Computed values

pristine Au(111), ordered monolayer of the carboxylic acid C12H24O2 (R-COOH → RCOO* + ½ H2, R = undecyl), areal density 5.49 nm⁻², 2-molecule supercell / r2SCAN+rVV10 on rev-vdW-DF2 geometries (remark: this kind of calculation missed its lab check; such changes were mostly too negative; without the herringbone reconstruction) / coating-induced work function change: -0.79 eV
Sn_3 on clean TaC(100), most stable structure located, not reacted with the substrate / RPBE (remark: the same calculation in r2SCAN+rVV10 missed its lab check) / cluster binding energy per atom vs. separated adatoms on the surface (positive = bound): 0.06 eV / detachment energy of one atom to an isolated adatom: 0.03 eV / cluster binding energy per atom with respect to atoms in vacuum (> 0 if bound): 2.92 eV
N(CH₃)₂_ad on the RhAl(110) facet terminated by both Al and Rh in the presence of 15.8 preadsorbed aluminum atoms per nm², slab area 1.01 × 10⁻¹⁴ cm² per cell / RPBE//rev-vdW-DF2 (remark: the same calculation in rev-vdW-DF2 missed its lab check on clean surfaces; the surface itself rearranges) / formation energy (gas-phase references: CH₄, NH₃, H₂): 1.71 eV / adsorption energy relative to that on the clean surface (positive = destabilized): -0.85 eV
ordered AlSb₀.₁₂₅As₀.₈₇₅ (F-43m), As-site Si (Si_As), ordered alloy, Wyckoff 4b, NN: 4 Al, d_avg = 2.48 Å, Δμ_i = 0 vs. pure elements / rev-vdW-DF2 with HSE06 band edges (remark: not checked against measurements) / formation energy (E_F = E_g/2): 1.68 eV / ground-state defect charge for E_F − E_V = E_g/2: -1 e
HfSiO₄ (I4₁/amd), F-vacancy pair (F_O–V_Hf), charge state -1 / r2SCAN (remark: such values missed their lab check) / initial-state O 1s core-level binding-energy shift relative to the perfect crystal (single atom 2.4 Å from the defect center, lower value of the 2 inequivalent sites at that distance): -1.12 eV / O 1s BE shift vs. defect-free bulk in the initial-state approximation (single atom 2.4 Å from the defect centre, higher-valued of 2 environments at this distance): -1.03 eV / initial-state O 1s core-level binding energy shift relative to pristine bulk for an atom 2.5 Å from the defect center (3rd highest value among 3 inequivalent site types at that distance): -1.75 eV / O 1s BE(defective) − BE(pristine), initial state only, single atom, 2nd highest value of 3 kinds of site at 2.5 Å from the defect centre: -1.55 eV / initial-state O 1s core-level binding-energy shift relative to the perfect crystal (single atom 2.5 Å from the defect center, highest value among 3 inequivalent sites at that distance): 1.82 eV / Si 2p E_B(defective) − E_B(pristine) in the initial-state picture for an atom 2.6 Å from the defect centre: 0.35 eV
calcium fluoride CaF₂ (Fm-3m), O-F pair (O_F–Fᵢ), global-minimum configuration found for each charge state / HSE06 (remark: the spin is unsure; not checked against measurements) / relaxation volume in charge state 0: 9.5 Å^3 / rate of change of formation energy with (001) in-plane biaxial tensile strain at charge 0: -73 meV/% / strain derivative of the defect formation energy for uniaxial stress along [110] (tensile strain positive), charge state 0, minimum over defect orientations: -31 meV/% / rate of change of the formation energy with uniaxial-stress tensile strain along [110], q = 0, highest value over orientations: -7 meV/%
wurtzite AlN (P63mc), B on Al's site next to interstitial N, charge +2, spin 1/2, about Cs symmetry, nucleus: Al with 4 N at 1.85 to 1.90 Å, 2.6 Å from the atom with the most spin / r2SCAN on HSE06 geometries (remark: the isotropic part lacks core polarization) / isotropic ²⁷Al HFCC: -3.75 MHz / ²⁷Al anisotropic hyperfine constant b (A∥ = a + 2b): 0.58 MHz
RhCl(CO)₂·CH₃C(O)OH adduct preceding gas-phase protolysis to Rh(CH₃C(O)O)(CO)₂ and HCl, spin-zero state / PBE0-D3(BJ)//ωB97X-D3(BJ) (remark: not checked against measurements) / enthalpy relative to the separated reactants at 298 K: -138.5 kJ mol⁻¹
platinum cobalt oxide PtCoO₂ (R-3m), delafossite structure, in shear on (0001) along [0-110], other stresses relaxed / RPBE / true shear stress at a shear strain of 35.9%: 27.3 GPa / true shear stress at a shear strain of 36.8%: 25.9 GPa / true shear stress at a shear strain of 38.5%: 0.02 GPa
amorphous In-Ga oxide (In:Ga = 1:1), O atom (bonded to 1 In and 2 Ga; 3.29 Å from the defect) at interstitial H (charge -1; as H on metal; nearest metals In at 1.8 Å, Ga at 2.9 Å, Ga at 3.0 Å, Ga at 3.2 Å and Ga at 3.3 Å) / HSE06 on r2SCAN geometries (remark: such values missed their lab check; a learned potential made the glass; usually not the lowest form at this charge; the sign means little, as η is near 1) / C_Q(¹⁷O): -3.33 MHz
the reaction SiF4* → SiF3* + F* on Si-terminated TaSi2(10-12) precovered with 3.9 Cl per nm², 1.53 nm² cell / harmonic transition-state theory on RPBE//rev-vdW-DF2 / decadic logarithm of the forward rate coefficient in s⁻¹ at 200 °C: 2.2 / decadic logarithm of the forward rate coefficient in s⁻¹ at 300 °C: 3.8 / decadic logarithm of the forward rate coefficient in s⁻¹ at 400 °C: 5.0 / log10 of the reverse reaction rate per site in s⁻¹ at unit coverages and 300 °C: 4.4 / log10 γ (reaction probability per gas-phase collision with the surface, no blocking by the layer, 300 °C): -12.1
wurtzite ZnO with 25% Na and 25% Al on the cation sublattice, stress-free, Zn₂₄Na₁₂Al₁₂O₄₈ SQS supercell, one configuration / PBEsol (remark: not checked against measurements) / lattice parameter a: 3.280 Å / lattice constant c: 5.184 Å
hydroxylated β-Ga2O3(010), with 5.8 terminal OH and 5.8 bridging OH per nm², Cl atom (in AlCl2; bonded to Al, and to Ga of the surface; accepting an H bond from O) of the adsorbed product of the step O-H* + AlCl3 → O-AlCl2* + HCl, coverage 0.73 per nm² / PBEsol ΔSCF on r2SCAN+rVV10 geometries (remark: not checked against measurements; the product may have lower forms) / chemical shift ΔE_b of the chlorine 2p3/2 binding energy relative to chlorine bonded to aluminum in AlCl₃ vapour: -2.46 eV
Si(100)-(2×1), with one OH and one H on each dimer, and every OH on the same side of the row, those unreacted O-H bonds that were held in place (2 per cell) around the step O-H* + MoO2Cl2 → O-MoO2Cl* + HCl, 1.2 nm² cell / finite-field PBEsol (remark: not checked against measurements; the product may have lower forms; each bond is taken as a local mode) / total integrated IR intensity of their stretching bands after the step (out-of-plane polarization): 27 km/mol
wet chemical oxidation of the Ge-Si bond in SiGe (cluster model Ge(OH)F₂-SiH₃) by aqueous H₂O₂, 3 extra explicit H2O, [etchant] = 1 M, multistep oxidation pathway / ωB97M-V/SMD//B3LYP-D4 (remark: this method missed its lab check; no saddle was found, so a constrained structure stands in for it) / electronic energy of the first transition state relative to the separated reactants (Si-O forms, Ge-Si breaks and H transfer): -10.2 kJ/mol
monoclinic HfO2 (P21/c), interstitial Fe, net spin 3 μB at charge +3 and 4 μB at charge +2 / r2SCAN (remark: the spin is unsure; a lower electronic state was found; the host also self-traps holes; such barriers missed their lab check, and real ones can be far lower) / ΔE_b for hole capture, q = +2 (classical, from potential energy curves along the configuration coordinate): 0.02 eV / activation barrier for capture of a hole at charge +2, Marcus model: 0.02 eV
abstraction CoCl₂(g) + SiCl₃(g) → CoCl(g) + SiCl₄(g) / CCSD(T)//ωB97X-D3(BJ) (remark: the same calculation in ωB97M-V missed its lab check on activation energies; the saddle lies below the separated products; its basis overbinds saddles with such heavy atoms, so the barrier is probably too low) / enthalpy of activation at 298 K (triplet pathway, from separated reactants): -119.8 kJ mol⁻¹
4H-SiC, Ga-Sc pair (Ga_Si–Sc_Si), 4H polytype, charge -1, spin 1/2, on the hexagonal site of Si and the quasi-cubic site of Si, about Cs symmetry, nucleus: C with 4 Si at 1.87 to 1.90 Å, 2.82 Å from the atom with the most spin, mean of 2 alike / HSE06 / principal ¹³C hyperfine coupling constant of smallest magnitude: 7.58 MHz / ¹³C hyperfine principal value A_2 (intermediate in magnitude): 7.74 MHz / largest-magnitude principal value of the ¹³C hyperfine tensor: 26.5 MHz / part of the ¹³C hyperfine constant a_iso due to core-electron spin polarization: -6.68 MHz
ordered In₀.₅Al₀.₅P (P-4m2), In-site Y (Y_In), at the chemical-potential limit giving the lowest formation energy, Δμ(Y) = -3.71 eV, Δμ(In) = -0.71 eV (elemental references) / r2SCAN with HSE06 band edges (remark: not checked against measurements) / formation energy E_f of the defect with charge 0 for a Fermi level at the top of the valence band: 1.88 eV / formation energy (E_F = E_g/2): 1.88 eV
NH₂/NH-terminated β-Si₃N₄(0001) with 6.0 NH₂ nm⁻² and 6.0 NH nm⁻², N atom (in C2H7NSi; bonded to 2 C and Si) of the adsorbed product of the step N-SiH(NMe2)2* + H → N-SiH(NMe2)* + HNMe2 (earlier: SiH(NMe2)3 binds at N-H and loses NMe2 as HNMe2), adsorbed at a surface density of 0.67 × 10¹⁴ per cm² / HSE06 ΔSCF on r2SCAN+rVV10 geometries (remark: its lab check passed, but had no case like this; the product may have lower forms) / binding energy E_b of the nitrogen 1s level with respect to the vacuum level of the surface without adsorbates (calibrated to one measured line): 402.78 eV / ΔBE(N 1s) vs. the substrate peak: 2.34 eV
fluorinated w-ZnO(10-10), 11.9 F nm⁻², C atom (bonded to 3 H and Si; one of 3 alike) of intact adsorbed SiMe3Cl, adsorbed at a surface density of 0.75 × 10¹⁴ per cm² / r2SCAN+rVV10 (remark: the surface is metastable, as it has a lower form; at best metastable, as a reacted form is lower; a bond of the surface opens) / C-H bond distance: 1.09 Å / C-Si bond distance: 1.85 Å / perpendicular height above the outermost heavy atom of the adsorbate-free substrate: 2.6 Å
pristine Ni(111), ordered monolayer of the amine C18H39N (R-NH2 → RNH2*, R = octadecyl) / r2SCAN+rVV10 on rev-vdW-DF2 geometries (remark: not checked against measurements; a small difference, which magnifies errors) / incremental reaction energy per added molecule (3.85 → 4.81 nm⁻², negative if exothermic): -2.4 eV / incremental reaction energy per added molecule (4.81 → 5.50 nm⁻², negative if exothermic): -2.1 eV
amorphous InGaO_x (In/Ga = 1/5), O atom (bonded to 3 Ga; 2.68 Å from the defect) at interstitial H (charge -1; as a hydroxyl; nearest metals Ga at 2.4 Å, Ga at 2.5 Å, Ga at 2.5 Å, Ga at 2.7 Å and Ga at 2.8 Å) / LAK on r2SCAN geometries (remark: such values missed their lab check; a learned potential made the glass; metals trap two of the electrons, and in HSE06 such forms are almost never as stable as charge +1) / C_Q(¹⁷O): 6.13 MHz
N on O's site near the interface of SiO2 on Si(001), 0.5 Å into the amorphous SiO2 from interface 2, at a site bonded to 2 Si / HISS (remark: one site in one model; the same calculation in HSE06 missed its lab check) / ε(0/-1) − E_VBM, Si: 0.20 eV
α-SnO (P4/nmm), Y on Sn's site next to Y on Sn's site, charge +2, atom: Y with 5 O at 2.12 to 2.25 Å, part of the defect / HSE06 ΔSCF on r2SCAN geometries (remark: such values missed their lab check, which had only other elements) / Y 3d binding energy minus that of yttrium substituting for tin in charge state +1: -0.59 eV
aqueous equilibrium [Ni(C10H12N2O8)(H2O)]²⁻ ⇌ [Ni(C10H12N2O8)(OH)]³⁻ + H⁺, ligand, in any protonation state: ethylenediaminetetraacetate / r2SCAN-D4/SMD//B3LYP-D4 with no outer waters and a literature proton hydration energy (remark: the same calculation in ωB97M-V/SMD missed its lab check; the method's mean absolute error on like measurements is 4.0 log units; a species may have a lower form) / acidity constant pK_a at 25 °C: 19.5
α-Al2O3 (R-3c), Ge on Al's site next to Si on Al's site, charge -1, spin 1/2, about C3 symmetry, nucleus: O with 1 Si at 1.77 Å and 2 Al at 1.81 to 1.84 Å, 2.77 Å from the atom with the most spin, mean of 3 alike / PBEsol on HSE06 geometries (remark: this charge is never the stable one) / Fermi contact hyperfine coupling a_iso of ¹⁷O: -25.9 MHz / ¹⁷O anisotropic HFCC A_aniso (A∥ = A_iso + 2A_aniso): -3.97 MHz / quadrupolar coupling constant χ of oxygen-17: 4.45 MHz / spin density integrated over the atom's Voronoi cell: 0.040 electrons
bare GaAs (110) substrate, C atom (bonded to H and 2 C; one of 2 alike) of intact adsorbed MgCp2, adsorbed at a surface density of 0.74 × 10¹⁴ per cm² / HSE06 ΔSCF on r2SCAN+rVV10 geometries (remark: not checked against measurements; partly dissociated, with a bond stretched by over 18%) / ΔE_B(C 1s) relative to C bound to H, 2 C and Mg in the free Mg(C5H5)2 molecule: -1.16 eV
O at a subsurface interstitial site of the Al-terminated γ-phase TiAl(110) surface, indices of the four-atom cell, the most weakly bound atom of an adsorbed layer of 10.2 O atoms/nm² (7 per cell), with the others left on the surface, most stable site up to 2.15 Å deep / rev-vdW-DF2 (remark: metastable, as a structure with another adatom moved lies lower) / vertical offset of O above the highest atoms of the clean substrate: -0.97 Å / O–Al NN distance: 1.83 Å / O–Ti NN distance: 2.01 Å / minimum separation between this O and the remaining O adatoms: 2.61 Å / net charge on oxygen (Bader partitioning): -1.58 e
a free-standing (100) film of 6 cation layers cut from β (C2/m) Ga2O3, indexed on a 12.2 × 3.0 × 5.8 Å cell, 2×1 cell, bare, doped with 2 Mg for Ga and 1 O vacancy per 35 Å² cell, dopants in the middle layers / one-shot HSE06 on r2SCAN+rVV10 orbitals and geometries (remark: not checked against measurements) / solution energy (taking up rock-salt MgO and giving off β-Ga2O3): 0.891 eV per Mg
gaseous Mo(NCMe)2, name: bis(acetonitrile)molybdenum / ωB97X-D3(BJ) / charge on the Mo atom from Hirshfeld population analysis (HPA): 0.56 e / Hirshfeld charge on each acetonitrile ligand: -0.28 e / Hirshfeld ρ_s(Mo): 1.94 / Hirshfeld spin population on each acetonitrile ligand: 0.03
gaseous Cr(CO)4(N2)⁻, doublet, anion of: tetracarbonyl(dinitrogen)chromium / ωB97X-D3(BJ) / shortest central atom–ligand distance d(Cr–C): 1.808 Å / center-to-ligand d_max(Cr–C): 1.878 Å / distance from the chromium centre to a ligand nitrogen atom: 1.951 Å / θ_min(C–Cr–C): 87 ° / θ_max(C–Cr–C): 170 ° / min ∠C-Cr-N: 92 °